According to PBEsol, Pb₂Cl₅F (I4mm, no. 107) has a hole mass (harmonic mean over directions) of 1.233 m_e and a highest zone-centre vibration of the computed cell of 352.0 cm⁻¹.